We ran DFT (r2SCAN) on a marcasite-type osmium ditelluride(120) slab (remark: may be polar) and found that its surface energy γ is 1.2 J/m2.
When a Ga2 Pd1(331) slab in Fm-3m is calculated with DFT (r2SCAN), the surface energy γ is 1.0 J/m2.
When a Ba1 Ca3 Na3(11-20) slab in P-6m2 is calculated with DFT (r2SCAN), the surface energy γ is 0.4 J/m2.
When a B1 O3 P1 Sr3(0001) slab in P63/mmc is calculated with DFT (r2SCAN) (remark: may be polar), the surface energy γ is 1.1 J/m2.
When a vanadium pentoxide(100) slab in C2 is calculated with r²SCAN+rVV10, the surface energy γ is 0.5 J/m2.
We ran DFT (r2SCAN) on the (20-21) surface of SiC in P63/mmc (remark: may be polar) and found that its surface energy γ is 2.5 J/m2. Experimentally, SiC (hexagonal, P63mc) has a mean surface energy of 3 J/m².
We ran r²SCAN+rVV10 on the (10-2) surface of gamma-S in P2/c and found that its surface energy γ is 0.1 J/m2.
We ran DFT (r2SCAN) on an inverse Heusler Fe2CoGa(210) slab and found that its surface energy γ is 2.1 J/m2.
We ran DFT (r2SCAN) on a Ba1 Br3 Na1(100) slab in Pnma and found that its surface energy γ is 0.3 J/m2.
We ran r²SCAN+rVV10 on the (201) surface of RbAgHgTe2 in Pnma (remark: may be polar) and found that its surface energy γ is 0.4 J/m2.
We ran r²SCAN+rVV10 on a Cd2 O1 Sc2(01-12) slab in P-3m1 and found that its surface energy γ is 1.2 J/m2.
We ran DFT (r2SCAN) on an Ag2 Ga1 O12 Te2 Y1 Zn2(110) slab in I41/acd and found that its surface energy γ is 1.5 J/m2.
We ran DFT (r2SCAN) on a Ni4 O8 Tl1(100) slab in I4/m and found that its surface energy γ is 0.6 J/m2.
When an Ir1 Sn1(20-21) slab in P-62m is calculated with DFT (r2SCAN), the surface energy γ is 1.4 J/m2.
When an Ir3 O8 Rh1(310) slab in Cmmm is calculated with DFT (r2SCAN), the surface energy γ is 2.0 J/m2.
We ran r²SCAN+rVV10 on the (201) surface of CaCo2O4 in Pnma (no spin) and found that its surface energy γ is 2.3 J/m2.
We ran r²SCAN+rVV10 on a copper(I) sulfide(11-20) slab in P63/mmc (remark: perhaps lowered by a distortion) and found that its surface energy γ is 0.4 J/m2.
We ran r²SCAN+rVV10 on a Hf1 Se4 Sn2(120) slab in Pbam and found that its surface energy γ is 0.2 J/m2.
When a tantalum phosphide(112) slab in I41md is calculated with DFT (r2SCAN), the surface energy γ is 2.4 J/m2.
We ran DFT (r2SCAN) on a Ga1 Ge2 La2(111) slab in C2/m and found that its surface energy γ is 1.0 J/m2.
When a calcium indium sulfide(100) slab in Fd-3m is calculated with DFT (r2SCAN), the surface energy γ is 0.4 J/m2.
When an As9 Si13(100) slab in P2/m is calculated with DFT (r2SCAN), the surface energy γ is 0.3 J/m2.
We ran DFT (r2SCAN) on a S24 Sb9 Sc7(010) slab in P1 (remark: may be polar) and found that its surface energy γ is 0.4 J/m2.
When a Cd5 Mg3 Sb8(100) slab in P1 is calculated with r²SCAN+rVV10, the surface energy γ is 0.6 J/m2.